{"formula": "(001) Ag2S surface", "sg": "#19", "case": "10.6 Å film", "xc": "GGA-PBEsol", "ionization potential [eV]": 5.43}
{"formula": "1T-TiS2", "sg": "#164", "case": "sheet, 2 layers", "xc": "DFT-LDA", "energy of cleavage [J/m^2]": 0.41}